First-principles data

compound & space group & system & theory & intrinsic (phonon-limited) resistivity ρ at 300 K [μΩ-cm] & lowest principal value of ρe-ph at 300 K from r2SCAN with any correction for spin-orbit interaction [μΩ-cm] & maximum-to-minimum directional resistivity ratio from r2SCAN with any spin-orbit coupling correction & 300 K mean free path of conduction electrons [nm] & Drude relaxation time at 300 K (r2SCAN, with any spin-orbit correction) [fs] & ρ(300 K) for 8 nm × 8 nm wire (r2SCAN, SOC-corrected where applicable) [μΩ-cm] \\
\hline
ScHf3N4 & Cmmm, no. 65 & spin-orbit: if heavy & the Boltzmann equation for a metal (on r2SCAN's electron-phonon coupling, with PBEsol's spin-orbit correction) & 15.24 & 14.34 & 1.10 & 6.0 & 5.8 & 23.5 \\